At the transition-state theory on r²SCAN+rVV10 level, the reaction Mo(C6H6)2 → Mo(C6H6)* + C6H6 on methylated a-SiO₂ representing SiOCH, with surface densities of 2.8 nm⁻² for Si-CH₃ and 1.4 nm⁻² for OH (in-plane cell area 1.45 nm², pressure of the gas 10 Pa) (remark: this method missed its lab check on sticking probabilities; a lower path may exist; a structure isn't fully relaxed; an upper limit; from a constrained structure, not a true saddle; one patch of a glass that a learned potential made; the slab may have a lower form; with estimated vibrations) shows a log10 of the net rate per site in s⁻¹ at 150 °C, for this reaction in the absence of competing ones of -22.4, a log10 of the net rate per site in s⁻¹ at 250 °C, for this reaction in the absence of competing ones of -17.6, a log10 of the net rate per site in s⁻¹ at 350 °C, for this reaction in the absence of competing ones of -14.3 and a log10 of the net rate per site in s⁻¹ at 450 °C, for this reaction in the absence of competing ones of -11.9.
According to transition-state theory on HSE06-D3(BJ)//r²SCAN+rVV10, the reaction SiH4 → SiH3* + H* on amorphous Al₂O₃ surface bearing 7.2 OH groups per nm² (in-plane cell area 1.11 nm², pressure of the gas 10 Pa) (remark: r2SCAN+rVV10 missed its lab check on sticking probabilities; includes a surface proton's move; one patch of a glass that a learned potential made; the product can fall back, so it assumes a further step that takes 1 s; the slab has a lower form; with estimated vibrations) has a log10 of the net rate per site in s⁻¹ at 150 °C, for this reaction in the absence of competing ones of -15.9, a log10 of the net rate per site in s⁻¹ at 250 °C, for this reaction in the absence of competing ones of -15.5, a log10 of the net rate per site in s⁻¹ at 350 °C, for this reaction in the absence of competing ones of -15.3 and a log10 of the net rate per site in s⁻¹ at 450 °C, for this reaction in the absence of competing ones of -15.1.
According to transition-state theory on r²SCAN+rVV10, the reaction [C2H3O2]* + AlMe2(OiPr) → Me* + [C2H3O2]AlMe(OiPr)* (AlMe2(OiPr) = isopropoxodimethylaluminium) at a full inhibitor layer of acetic acid (bound by AcOH → C2H3O2* + ½ H2; 7.6 per nm²) on bare Ru(0001) (1.57 nm² cell, gas at 10 Pa) (remark: not checked against measurements; the product can fall back, so it assumes a further step that takes 1 s; with estimated vibrations) has a log10 of the net rate per site in s⁻¹ at 150 °C, for this reaction in the absence of competing ones of -9.8, a log10 of the net rate per site in s⁻¹ at 250 °C, for this reaction in the absence of competing ones of -8.5 and a log10 of the net rate per site in s⁻¹ at 350 °C, for this reaction in the absence of competing ones of -8.6.
At the transition-state theory on r²SCAN+rVV10 level, the reaction O-H* + MoCl5 → O-MoCl4* + HCl at a full inhibitor layer of 3-hexyne (bound by hexyne + H* → C6H11*; 2.5 per nm²) on amorphous HfO₂ surface bearing 6.7 OH groups per nm² (in-plane cell area 1.19 nm², pressure of the gas 10 Pa) (remark: not checked against measurements; an unconfirmed saddle; one patch of a glass that a learned potential made; the adsorbed precursor is ionized, so this holds only at about one per cell; with estimated vibrations) shows a log10 of the net rate per site in s⁻¹ at 250 °C, for this reaction in the absence of competing ones of 1.6, a log10 of the net rate per site in s⁻¹ at 400 °C, for this reaction in the absence of competing ones of 1.0 and a log10 of the net rate per site in s⁻¹ at 550 °C, for this reaction in the absence of competing ones of 0.7.
According to transition-state theory on rev-vdW-DF2//r²SCAN+rVV10, the reaction O-H* + Ta(NMe2)5 → O-Ta(NMe2)4* + HNMe2 (Ta(NMe2)5 = pentakis(dimethylamido)tantalum) on TiN(111), with a full layer of O in the places of the next N, and H on one O in three (0.93 nm² cell, gas at 10 Pa) (remark: this method missed its lab check on sticking probabilities; crowded by its periodic images; from a constrained structure, not a true saddle; with estimated vibrations) has a log10 of the net rate per site in s⁻¹ at 150 °C, for this reaction in the absence of competing ones of -13.7, a log10 of the net rate per site in s⁻¹ at 250 °C, for this reaction in the absence of competing ones of -12.2, a log10 of the net rate per site in s⁻¹ at 350 °C, for this reaction in the absence of competing ones of -11.2 and a log10 of the net rate per site in s⁻¹ at 450 °C, for this reaction in the absence of competing ones of -10.4.
According to transition-state theory on rev-vdW-DF2//r²SCAN+rVV10, the reaction [C2H3O2]* + HfCl4 → Cl* + [C2H3O2]HfCl3 at a full inhibitor layer of acetic acid (bound by AcOH + NH2* → C2H3O2* + NH3; 4.3 per nm²), less one molecule per cell, on amorphous Si₃N₄, surface groups: 4.3 NH₂/nm² + 4.3 NH/nm² (in-plane cell area 1.16 nm², pressure of the gas 10 Pa) (remark: not checked against measurements; its edge-sharing tetrahedra may be unusually reactive; one patch of a glass that a learned potential made; the slab has a lower form; with estimated vibrations) has a log10 of the net rate per site in s⁻¹ at 150 °C, for this reaction in the absence of competing ones of -13.7, a log10 of the net rate per site in s⁻¹ at 250 °C, for this reaction in the absence of competing ones of -8.6 and a log10 of the net rate per site in s⁻¹ at 350 °C, for this reaction in the absence of competing ones of -5.2.
According to transition-state theory on optB88-vdW//r²SCAN+rVV10, the reaction HfCl4 → HfCl3* + Cl* at a full inhibitor layer of thiophene (bound by thiophene → C4H4S*; 2.7 per nm²), less one molecule per cell, on bare W(110) slab (in-plane cell area 1.48 nm², pressure of the gas 10 Pa) (remark: not checked against measurements; an unconfirmed saddle; the product can fall back, so it assumes a further step that takes 1 s; with estimated vibrations) has a log10 of the net rate per site in s⁻¹ at 150 °C, for this reaction in the absence of competing ones of -5.2, a log10 of the net rate per site in s⁻¹ at 250 °C, for this reaction in the absence of competing ones of -4.1 and a log10 of the net rate per site in s⁻¹ at 350 °C, for this reaction in the absence of competing ones of -3.4.
At the transition-state theory on optB88-vdW//r²SCAN+rVV10 level, the reaction Hf(NMe2)4 → C8H23HfN4* + H* (by C-H scission; Hf(NMe2)4 = tetrakis(dimethylamido)hafnium) at a full inhibitor layer of benzenethiol (bound by PhSH → C6H5S* + ½ H2; 5.4 per nm²), less one molecule per cell, on bare Cu(111) slab (in-plane cell area 1.48 nm², pressure of the gas 10 Pa) (remark: not checked against measurements; a higher saddle may lie on the way; a product has no bond to the surface, and might desorb; a surface atom is drawn up, over an unknown barrier; an unconfirmed saddle; assumes that the H is carried off; the inhibitors move aside, over an unknown barrier; with estimated vibrations) shows a log10 of the net rate per site in s⁻¹ at 150 °C, for this reaction in the absence of competing ones of -29.1, a log10 of the net rate per site in s⁻¹ at 250 °C, for this reaction in the absence of competing ones of -24.6 and a log10 of the net rate per site in s⁻¹ at 350 °C, for this reaction in the absence of competing ones of -21.5.